formula & theory & remark & log10(kf/s⁻¹) at 200 °C & log10(kf/s⁻¹) at 300 °C & log10(kf/s⁻¹) at 400 °C & log10 kb (s⁻¹ per site, unit coverages) at 300 °C & log10 of the reaction probability per gas-surface collision at 300 °C \\
\hline
HCOOH(a) → HCO(a) + OH(a) on the ruthenium (10-15) surface & harmonic transition-state theory on rev-vdW-DF2 & this method missed its lab check on barriers & 9.0 & 9.8 & 10.3 & -0.3 & 0.0 \\
the reaction cyclo[C(CH2CH3)CH2CH2CH2CH2CH]* → cyclo[C(CH2CH3)CH2CH2CH2CHCH]* + H* on Mo(111) & harmonic transition-state theory on rev-vdW-DF2 & this method missed its lab check on barriers & 12.2 & 12.3 & 12.4 & 6.8 & 0.0 \\